Relaxed structures from a DFT study of these cases:
- an O vacancy with added H near the interface of amorphous ZrO2 on amorphous Al2O3
- an O vacancy near the interface of amorphous ZrO2 on amorphous Al2O3

They can include metastable forms and reference structures, such as a clean host or a free molecule. Learned potentials proposed many of the starting structures, and made any amorphous part.

A periodic cell (Al52HO157Zr40, charge +2, net moment 1 μB), relaxed in r2SCAN:
250
Lattice="11 0 0 0 11 0 0 0 23.5601" pbc="T T T"
O 0.707 4.521 0.108
Zr 0.017 6.552 0.177
Zr 1.113 9.482 0.298
Zr 4.606 2.249 0.421
O 2.318 0.149 0.51
O 9.599 3.096 0.507
O 3.839 5.374 0.499
O 6.958 7.194 0.521
Zr 8.097 1.804 0.783
O 9.891 8.186 1
Zr 7.931 8.875 1.016
Zr 4.415 10.006 1.042
O 4.309 7.746 1.447
O 8.51 10.923 1.377
O 1.373 7.648 1.451
O 0.841 1.925 1.624
O 7.449 4.952 1.569
O 6.227 9.784 1.775
Zr 5.403 5.746 1.896
O 4.299 1.038 1.99
O 4.996 3.637 2.036
Zr 10.994 3.777 2.134
O 10.197 5.763 2.087
O 0.596 9.969 2.253
O 6.944 1.617 2.571
Zr 2.028 0.595 2.742
O 3.208 9.819 2.709
Zr 10.657 8.177 2.918
O 1.663 4.272 3.008
O 8.478 8.967 3.088
Zr 8.366 5.351 3.347
Zr 2.993 7.872 3.275
O 3.962 6.093 3.387
O 6.694 6.684 3.369
Zr 7.425 10.778 3.372
Zr 5.19 2.326 3.594
O 9.54 3.586 3.604
O 1.223 7.058 3.95
O 3.301 1.56 4.127
O 9.036 0.697 4.241
O 7.004 3.936 4.199
O 9.46 6.992 4.324
O 0.977 0.754 4.474
Zr 2.724 4.847 4.547
O 6.094 9.611 4.477
O 4.465 3.846 4.731
O 10.995 9.054 4.82
Zr 7.511 7.95 4.861
Zr 8.379 2.508 5.038
O 6.486 1.501 5.199
O 3.475 8.298 5.219
Zr 10.411 10.829 5.53
O 1.766 3.362 5.654
O 7.606 6.011 5.712
O 8.576 9.554 5.733
Zr 0.133 7.166 5.771
Zr 5.95 4.714 5.949
Zr 2.361 1.395 5.969
O 1.725 5.852 6.09
Zr 4.84 9.457 6.147
O 10.067 1.968 6.289
O 4.197 0.423 6.368
O 10.272 5.398 6.436
O 4.279 5.857 6.463
O 6.504 8.293 6.641
O 7.774 3.542 6.709
O 1.377 10.819 6.778
O 4.973 3.252 7.191
Zr 0.762 4.163 7.244
Zr 5.855 1.4 7.449
O 1.078 8.06 7.354
Zr 2.972 6.904 7.492
Zr 8.524 5.362 7.583
O 10.017 10.443 7.594
O 7.86 0.768 7.666
Zr 7.935 9.522 7.658
O 1.604 2.323 7.931
O 9.049 7.549 7.906
O 6.466 5.381 7.992
O 3.751 8.74 7.96
O 5.902 10.314 7.969
Zr 9.607 1.592 8.256
O 10.029 3.769 8.42
Zr 0.824 9.846 8.426
O 1.576 5.565 8.561
O 4.2 1.067 9.025
Zr 5.169 4.257 8.97
O 6.303 2.518 9.236
O 3.973 6.191 9.432
Zr 4.39 10.039 9.498
O 0.061 0.709 9.555
O 3.278 3.629 9.645
O 8.643 5.638 9.627
O 8.624 9.495 9.665
O 2.289 10.548 9.719
Zr 2.24 1.708 9.784
Zr 9.538 7.493 9.972
O 9.012 2.175 10.134
O 0.426 8.496 10.111
O 5.92 8.518 10.158
Zr 2.221 5.134 10.434
O 0.861 3.62 10.566
Zr 9.613 4.087 10.618
O 5.75 10.909 10.895
Zr 5.56 1.895 11.021
O 5.507 4.169 11.058
O 10.704 6.016 11.117
Zr 4.739 7.188 11.052
O 3.502 8.816 11.119
Zr 7.371 9.697 11.247
Zr 10.178 0.932 11.472
O 3.648 1.691 11.472
O 8.517 7.885 11.646
O 1.276 1.431 11.826
Zr 1.506 9 11.793
O 8.206 0.441 11.958
O 3.088 6.231 12.013
O 8.252 4.43 12.136
H 2.82 3.848 12.208
O 6.279 6.532 12.23
O 10.223 2.811 12.293
Al 6.546 4.756 12.302
O 10.913 10.13 12.319
Al 0.939 3.203 12.357
Al 2.738 1.222 12.931
O 6.409 2.192 12.879
Al 10.776 6.251 12.883
O 1.059 7.506 13.095
O 0.771 4.811 13.223
Al 7.613 7.364 13.155
O 7.006 9.115 13.19
O 2.114 10.459 13.399
Al 8.077 1.416 13.515
O 2.284 2.924 13.586
O 9.128 6.295 13.689
O 4.233 0.646 13.808
O 9.8 0.802 13.848
Al 2.741 6.636 13.78
O 6.621 4.633 14.066
O 3.56 8.236 14.063
Al 0.277 10.74 14.086
Al 8.403 4.59 14.187
Al 5.585 1.596 14.357
O 8.621 2.86 14.47
O 4.371 5.889 14.52
Al 3.6 10.039 14.463
O 6.987 0.532 14.686
Al 6.847 9.764 14.836
Al 1.51 4.151 14.881
O 6.781 7.309 14.897
O 0.868 1.257 15.027
Al 10.205 2.174 15.082
Al 4.92 7.559 15.127
Al 5.365 4.65 15.286
O 1.966 5.885 15.254
O 5.177 9.506 15.407
O 10.803 9.687 15.405
O 5.166 2.848 15.543
O 10.803 3.891 15.472
O 8.204 9.218 15.822
O 8.413 5.245 15.975
O 3.039 10.821 15.957
Al 8.182 7.35 16.093
Al 2.163 1.368 16.231
O 2.352 3.224 16.178
O 9.957 7.125 16.376
O 9.644 1.256 16.491
Al 10.213 5.235 16.625
Al 9.299 10.455 16.551
Al 0.037 8.492 16.694
O 4.3 7.344 16.779
O 5.808 4.921 17.033
Al 2.249 6.297 17.002
Al 4.298 10.345 17.208
Al 5.471 2.433 17.316
O 1.613 7.964 17.342
O 5.277 0.756 17.46
O 7.216 2.883 17.51
Al 7.598 4.695 17.497
O 0.689 5.557 17.544
Al 8.492 1.701 17.727
O 7.326 7.171 17.656
O 7.986 0.024 17.77
O 10.316 9.722 17.819
O 2.432 1.564 17.935
Al 2.494 3.411 17.974
Al 5.576 7.628 17.956
O 9.547 4.4 18.105
O 3.15 5.206 18.081
O 5.496 9.352 18.166
O 2.938 10.101 18.41
O 4.357 3.179 18.558
Al 4.857 4.99 18.618
Al 6.843 10.274 18.846
Al 2.093 8.688 18.893
O 1.113 3.58 19.125
Al 0.1 5.088 19.226
O 7.57 5.141 19.243
O 9.106 2.07 19.305
O 5.273 6.6 19.324
Al 7.995 6.988 19.423
Al 10.644 10.4 19.426
Al 2.621 0.538 19.457
O 9.726 6.862 19.64
O 7.644 8.882 19.634
O 0.799 0.66 19.739
Al 8.768 3.85 19.761
O 0.638 9.008 19.851
O 6.647 0.443 20.244
O 1.078 6.244 20.233
O 3.005 7.936 20.174
Al 0.918 2.342 20.373
O 5.286 4.439 20.42
O 2.679 2.037 20.467
Al 3.915 3.237 20.587
Al 10.97 7.574 20.618
O 9.393 10.792 20.572
Al 8.216 1.285 20.687
O 10.208 4.24 20.729
O 3.686 10.67 20.77
O 7.776 3.037 21.016
Al 2.658 6.33 21.024
Al 5.735 6.081 21.108
O 7.252 7.001 21.133
Al 7.21 8.739 21.334
Al 3.933 8.922 21.349
Al 5.234 0.31 21.434
O 2.935 4.556 21.36
O 5.005 2.236 21.597
O 5.626 9.395 21.648
Al 6.331 3.464 21.818
O 4.356 6.96 21.887
O 0.396 2.419 22.088
O 0.075 8.091 22.324
Al 9.458 10.635 22.326
O 8.401 1.027 22.471
Al 10.309 3.866 22.536
O 6.392 5.077 22.521
O 8.325 9.297 22.577
O 2.005 6.414 22.753
O 9.384 5.517 22.93
O 3.133 8.901 23.047
O 0.016 10.961 23.042
Al 2.483 4.56 23.131
O 5.09 0.354 23.226
Al 1.245 1.536 23.449
O 2.733 2.785 23.436
O 6.538 2.73 23.494
Al 7.714 5.7 23.495
Al 3.511 7.098 23.52

A periodic cell (Al52HO157Zr40, charge +3), relaxed in r2SCAN:
250
Lattice="11 0 0 0 11 0 0 0 23.5601" pbc="T T T"
O 0.679 4.511 0.094
Zr 10.993 6.544 0.166
Zr 1.095 9.469 0.274
Zr 4.589 2.236 0.403
O 2.308 0.136 0.509
O 9.567 3.096 0.499
O 3.831 5.375 0.506
O 6.907 7.181 0.534
Zr 8.07 1.791 0.746
O 9.851 8.165 1.008
Zr 7.905 8.868 0.994
Zr 4.393 10.004 1.057
O 8.47 10.91 1.362
O 1.336 7.648 1.453
O 4.273 7.738 1.474
O 0.814 1.907 1.601
O 7.434 4.962 1.569
O 6.2 9.77 1.791
Zr 5.41 5.772 1.881
O 4.273 1.042 1.992
O 4.972 3.659 2.054
Zr 10.981 3.758 2.083
O 10.181 5.745 2.082
O 0.595 9.977 2.236
O 6.918 1.621 2.547
Zr 2.026 0.6 2.717
O 3.216 9.812 2.783
O 1.683 4.257 2.925
Zr 10.674 8.188 2.901
O 8.473 8.981 3.086
Zr 8.385 5.364 3.332
Zr 3.029 7.862 3.328
O 3.996 6.083 3.434
O 6.71 6.702 3.375
Zr 7.416 10.785 3.353
Zr 5.2 2.381 3.576
O 9.556 3.598 3.59
O 1.264 7.052 3.957
O 3.308 1.613 4.12
O 9.061 0.709 4.178
O 6.999 3.912 4.187
O 9.499 7.017 4.314
O 0.964 0.807 4.424
Zr 2.687 4.808 4.482
O 6.098 9.594 4.493
Zr 7.562 7.952 4.832
O 0.019 9.058 4.814
O 4.469 3.865 4.852
Zr 8.45 2.507 4.977
O 6.537 1.462 5.164
O 3.542 8.139 5.366
Zr 10.427 10.843 5.515
O 1.684 3.386 5.601
O 7.694 5.982 5.647
O 8.579 9.635 5.72
Zr 0.176 7.196 5.788
Zr 2.349 1.437 5.921
Zr 6.069 4.711 5.969
O 1.834 5.886 6.103
Zr 4.896 9.416 6.178
O 10.048 1.911 6.285
O 4.212 0.43 6.394
O 10.379 5.371 6.371
O 6.579 8.247 6.639
O 7.865 3.543 6.67
O 1.35 10.86 6.676
O 4.355 5.682 6.947
Zr 5.923 1.351 7.245
Zr 0.859 4.23 7.269
O 1.132 8.138 7.343
O 5.291 3.269 7.357
Zr 2.999 7.025 7.514
Zr 8.655 5.345 7.555
Zr 7.996 9.522 7.634
O 10.05 10.472 7.626
O 7.856 0.823 7.844
O 9.259 7.549 7.765
O 1.755 2.405 7.888
O 5.975 10.295 7.882
O 6.669 5.445 7.971
O 3.829 8.801 8.02
Zr 9.656 1.623 8.281
O 10.123 3.771 8.407
Zr 0.946 9.963 8.412
O 1.589 5.681 8.637
Zr 5.077 4.632 8.854
O 4.822 1.373 9.077
O 2.541 10.903 9.287
Zr 4.548 10.263 9.507
O 0.135 0.77 9.557
O 8.815 5.718 9.582
O 3.989 6.341 9.607
O 8.624 9.316 9.639
Zr 2.22 1.9 9.82
O 3.368 3.745 9.793
Zr 9.729 7.531 9.828
O 0.594 8.581 10.095
O 9.079 2.218 10.199
O 5.893 8.642 10.186
O 6.239 3.874 10.378
Zr 2.141 5.301 10.527
O 0.984 3.623 10.591
Zr 9.605 4.136 10.723
O 5.979 0.057 10.864
Zr 5.449 2.056 11.042
O 3.52 9.207 11.137
O 10.784 6.023 11.166
Zr 4.65 7.466 11.184
Zr 7.438 9.725 11.25
O 3.618 1.426 11.371
Zr 10.268 1.002 11.537
O 1.31 1.445 11.817
O 2.76 6.793 11.849
O 8.876 7.814 11.775
Zr 1.581 8.928 11.944
O 8.343 0.351 11.981
O 8.207 4.449 12.146
O 6.215 6.443 12.063
O 4.662 3.954 12.172
Al 6.382 4.606 12.197
O 10.983 10.142 12.288
O 10.366 2.976 12.373
Al 1.109 3.232 12.415
Al 10.211 6.862 12.664
O 6.482 2.083 12.848
Al 2.763 1.131 12.93
H 4.087 3.923 12.946
O 1.545 4.894 13.015
Al 7.441 7.222 13.143
O 6.914 8.972 13.063
O 0.738 7.569 13.227
Al 8.091 1.337 13.528
O 2.083 10.446 13.476
O 4.274 0.534 13.745
O 2.332 2.731 13.662
Al 2.344 6.505 13.689
O 9.877 0.849 13.784
O 8.929 6.303 13.765
O 6.577 4.604 14.015
O 3.352 8.146 14
Al 0.28 10.723 14.13
Al 8.331 4.529 14.153
Al 5.611 1.489 14.316
O 8.602 2.81 14.456
O 4.256 5.75 14.453
Al 3.584 9.973 14.477
O 6.99 0.378 14.632
O 6.644 7.251 14.849
Al 6.779 9.592 14.764
Al 1.661 4.11 14.87
Al 10.226 2.177 15.07
Al 4.726 7.428 15.056
O 0.822 1.185 15.156
Al 5.327 4.567 15.241
O 10.874 3.909 15.313
O 1.883 5.873 15.319
O 5.108 9.343 15.271
O 10.721 9.637 15.378
O 5.184 2.727 15.526
O 8.155 9.118 15.752
O 8.389 5.179 15.943
Al 8.137 7.246 16.014
O 3.099 10.843 15.966
O 2.403 3.208 16.216
Al 2.168 1.364 16.252
O 9.917 7.069 16.348
O 9.564 1.214 16.422
Al 9.222 10.394 16.509
Al 10.234 5.208 16.573
O 4.173 7.231 16.743
Al 10.98 8.445 16.68
O 5.757 4.854 16.998
Al 2.256 6.295 17.025
Al 5.453 2.381 17.332
Al 4.194 10.374 17.314
O 1.556 7.952 17.357
O 7.188 2.844 17.503
Al 7.567 4.657 17.461
O 5.297 0.692 17.624
O 0.67 5.536 17.557
O 7.261 7.11 17.582
Al 8.458 1.652 17.69
O 7.927 10.979 17.717
O 10.258 9.691 17.792
Al 5.506 7.562 17.873
O 2.438 1.54 17.962
Al 2.484 3.397 18.008
O 9.53 4.359 18.061
O 3.116 5.18 18.145
O 5.392 9.282 18.086
O 2.836 10.092 18.447
O 4.345 3.143 18.573
Al 4.84 4.95 18.616
Al 6.705 10.296 18.759
Al 2.009 8.662 18.912
O 1.078 3.553 19.122
Al 0.064 5.059 19.204
O 7.533 5.108 19.204
O 9.069 2.022 19.273
O 5.252 6.577 19.289
Al 7.92 6.982 19.368
Al 10.582 10.383 19.393
Al 2.553 0.528 19.501
O 9.649 6.866 19.623
O 7.522 8.879 19.555
O 0.733 0.65 19.741
Al 8.728 3.81 19.716
O 0.563 8.995 19.862
O 6.594 0.413 20.232
O 2.947 7.918 20.181
O 1.004 6.221 20.257
Al 0.854 2.333 20.374
O 5.247 4.428 20.43
O 2.621 2.026 20.502
O 9.332 10.751 20.549
Al 3.871 3.221 20.599
Al 10.89 7.555 20.613
Al 8.165 1.248 20.654
O 10.162 4.198 20.705
O 3.643 10.653 20.784
O 7.728 3.003 20.977
Al 2.601 6.311 21.017
Al 5.703 6.082 21.09
O 7.215 7.008 21.104
Al 7.171 8.753 21.273
Al 3.902 8.896 21.348
Al 5.2 0.287 21.434
O 2.897 4.547 21.369
O 4.965 2.223 21.611
O 5.588 9.386 21.655
Al 6.299 3.463 21.792
O 4.325 6.958 21.881
O 0.356 2.409 22.094
O 0.039 8.08 22.326
Al 9.434 10.613 22.298
O 8.378 1.011 22.449
Al 10.273 3.858 22.513
O 6.376 5.075 22.504
O 8.285 9.28 22.556
O 1.983 6.408 22.765
O 9.36 5.513 22.917
O 10.995 10.943 23.021
Al 2.465 4.556 23.137
O 3.115 8.891 23.062
O 5.077 0.342 23.237
Al 1.226 1.522 23.428
O 2.713 2.779 23.445
O 6.512 2.741 23.487
Al 7.69 5.702 23.476
Al 3.492 7.092 23.519

A periodic cell (Al52HO157Zr40, charge +3), relaxed in r2SCAN:
250
Lattice="11 0 0 0 11 0 0 0 23.5601" pbc="T T T"
O 0.698 4.516 0.107
Zr 0.006 6.545 0.173
Zr 1.101 9.473 0.289
Zr 4.596 2.246 0.417
O 2.308 0.139 0.516
O 9.591 3.09 0.508
O 3.83 5.37 0.492
O 6.939 7.175 0.54
Zr 8.088 1.795 0.78
O 9.871 8.18 0.988
Zr 7.91 8.868 0.993
Zr 4.397 10.003 1.042
O 1.359 7.643 1.447
O 4.286 7.745 1.446
O 8.495 10.912 1.38
O 0.83 1.915 1.623
O 7.438 4.934 1.566
O 6.211 9.777 1.768
Zr 5.392 5.745 1.888
O 4.286 1.033 1.989
O 4.985 3.632 2.034
Zr 10.98 3.767 2.125
O 10.176 5.754 2.08
O 0.582 9.96 2.252
O 6.937 1.607 2.577
Zr 2.013 0.585 2.741
O 3.201 9.812 2.728
Zr 10.628 8.183 2.905
O 1.657 4.272 2.981
O 8.452 8.949 3.078
Zr 8.354 5.338 3.332
Zr 2.965 7.864 3.268
O 3.94 6.093 3.38
O 6.672 6.661 3.375
Zr 7.408 10.758 3.36
Zr 5.176 2.314 3.58
O 9.528 3.577 3.603
O 1.189 7.064 3.934
O 3.283 1.556 4.123
O 9.015 0.688 4.244
O 6.994 3.925 4.201
O 9.429 6.982 4.32
O 0.967 0.738 4.483
Zr 2.712 4.831 4.522
O 6.059 9.594 4.468
O 4.449 3.83 4.721
O 10.961 9.052 4.817
Zr 7.479 7.934 4.855
Zr 8.362 2.501 5.029
O 6.465 1.496 5.207
O 3.434 8.253 5.259
Zr 10.39 10.825 5.518
O 1.731 3.347 5.622
O 7.566 6.004 5.728
Zr 0.094 7.15 5.743
O 8.541 9.544 5.725
Zr 5.924 4.692 5.941
Zr 2.356 1.4 5.964
O 1.69 5.835 6.055
Zr 4.811 9.445 6.136
O 4.189 0.412 6.349
O 10.061 1.975 6.29
O 10.231 5.386 6.428
O 4.253 5.83 6.441
O 6.465 8.287 6.639
O 7.75 3.518 6.717
O 1.389 10.829 6.8
O 4.926 3.219 7.18
Zr 0.73 4.148 7.2
O 1.038 8.056 7.323
Zr 5.834 1.372 7.405
Zr 2.948 6.915 7.423
O 7.84 0.747 7.64
Zr 8.483 5.342 7.573
Zr 7.9 9.513 7.645
O 10.001 10.431 7.584
O 1.613 2.353 7.936
O 8.993 7.536 7.896
O 6.423 5.344 7.998
O 3.694 8.75 7.968
O 5.866 10.304 7.985
Zr 9.579 1.585 8.243
O 10.03 3.753 8.425
Zr 0.799 9.829 8.394
O 1.536 5.588 8.518
O 4.085 1.006 9.03
Zr 5.121 4.212 8.954
O 6.228 2.445 9.222
O 3.934 6.183 9.394
O 0.052 0.727 9.539
Zr 4.351 10.002 9.512
O 8.606 5.609 9.617
O 3.234 3.659 9.699
O 8.598 9.493 9.658
Zr 2.209 1.709 9.795
Zr 9.486 7.479 9.932
O 2.212 10.464 9.857
O 8.98 2.172 10.125
O 0.364 8.487 10.064
O 5.918 8.474 10.159
Zr 2.15 5.194 10.368
O 0.895 3.627 10.614
Zr 9.621 4.078 10.588
O 5.701 10.871 10.917
Zr 5.529 1.861 11.027
O 5.54 4.138 11.026
O 10.702 6.011 11.048
Zr 4.736 7.129 11.009
O 3.507 8.725 11.133
Zr 7.353 9.684 11.239
Zr 10.154 0.94 11.461
O 3.618 1.739 11.479
O 8.442 7.825 11.604
Zr 1.483 9.141 11.642
O 1.242 1.423 11.836
O 8.182 0.437 11.96
O 3.114 6.129 12.034
O 8.296 4.442 12.144
O 10.199 2.818 12.279
Al 6.59 4.645 12.288
O 6.196 6.437 12.326
O 10.874 10.138 12.3
Al 0.906 3.212 12.388
Al 10.739 6.281 12.81
O 6.41 2.219 12.877
Al 2.711 1.282 12.951
O 1.016 7.561 12.973
Al 7.59 7.331 13.146
O 0.773 4.876 13.183
O 7.016 9.085 13.178
O 2.11 10.46 13.387
Al 8.092 1.412 13.52
O 2.249 2.967 13.551
H 5.056 5.875 13.668
O 9.124 6.31 13.676
Al 2.515 6.742 13.655
O 4.221 0.666 13.794
O 9.811 0.803 13.842
O 6.654 4.569 14.073
O 3.532 8.185 14.08
Al 0.282 10.727 14.076
Al 8.453 4.58 14.184
Al 5.593 1.578 14.344
Al 3.592 10.041 14.439
O 8.64 2.849 14.48
O 4.541 5.825 14.5
O 6.989 0.517 14.667
Al 1.562 4.144 14.841
Al 6.866 9.749 14.814
O 6.774 7.297 14.899
O 0.881 1.229 15.034
Al 10.232 2.164 15.084
Al 4.92 7.623 15.146
O 2.086 5.881 15.194
O 5.183 9.487 15.339
O 10.835 3.898 15.429
Al 5.506 4.533 15.384
O 10.811 9.669 15.392
O 5.221 2.766 15.615
O 8.208 9.21 15.819
O 8.43 5.23 15.965
O 3.092 10.838 15.958
Al 8.194 7.344 16.086
Al 2.174 1.371 16.227
O 2.381 3.219 16.164
O 9.972 7.115 16.36
O 9.675 1.251 16.496
Al 10.246 5.233 16.599
Al 9.305 10.448 16.556
O 4.291 7.259 16.749
Al 0.05 8.483 16.69
Al 2.317 6.3 16.974
O 5.856 4.912 17.075
O 1.634 7.957 17.329
Al 4.253 10.36 17.271
Al 5.523 2.362 17.403
O 7.251 2.876 17.54
Al 7.657 4.703 17.53
O 0.737 5.549 17.494
O 5.353 0.677 17.632
O 7.332 7.138 17.641
Al 8.539 1.699 17.741
O 8 0.031 17.763
O 10.328 9.71 17.813
O 2.48 1.555 17.927
Al 5.575 7.578 17.941
Al 2.522 3.404 17.961
O 9.572 4.419 18.097
O 3.183 5.18 18.065
O 5.45 9.296 18.107
O 2.893 10.104 18.423
O 4.387 3.152 18.57
Al 4.878 4.957 18.647
Al 6.752 10.331 18.776
Al 2.074 8.673 18.899
O 1.126 3.571 19.091
Al 0.135 5.082 19.189
O 9.136 2.076 19.323
O 7.596 5.142 19.27
O 5.275 6.58 19.322
Al 7.984 7.015 19.422
Al 10.637 10.398 19.423
Al 2.597 0.544 19.476
O 9.713 6.901 19.63
O 7.568 8.91 19.579
O 0.778 0.677 19.717
Al 8.788 3.855 19.785
O 0.635 9.014 19.862
O 6.636 0.45 20.244
O 1.082 6.257 20.199
O 3.011 7.933 20.168
Al 0.89 2.359 20.366
O 5.281 4.433 20.434
O 2.656 2.044 20.474
Al 3.901 3.232 20.61
Al 10.962 7.575 20.616
O 9.383 10.779 20.567
Al 8.213 1.275 20.686
O 10.249 4.236 20.72
O 3.675 10.676 20.766
O 7.786 3.034 21.025
Al 2.654 6.33 21.019
Al 5.738 6.088 21.114
O 7.241 7.033 21.124
Al 7.19 8.777 21.291
Al 3.922 8.926 21.349
Al 5.226 0.311 21.437
O 2.919 4.557 21.356
O 4.998 2.235 21.607
O 5.607 9.406 21.654
Al 6.333 3.461 21.82
O 4.349 6.957 21.886
O 0.382 2.409 22.089
O 0.068 8.084 22.323
Al 9.451 10.626 22.321
O 8.396 1.018 22.471
Al 10.307 3.858 22.537
O 6.401 5.079 22.513
O 8.305 9.296 22.56
O 1.992 6.41 22.745
O 9.377 5.506 22.919
O 3.117 8.898 23.041
O 0.008 10.953 23.038
Al 2.471 4.556 23.129
O 5.075 0.352 23.23
Al 1.236 1.528 23.446
O 2.722 2.779 23.43
O 6.531 2.728 23.497
Al 7.713 5.692 23.499
Al 3.499 7.095 23.514
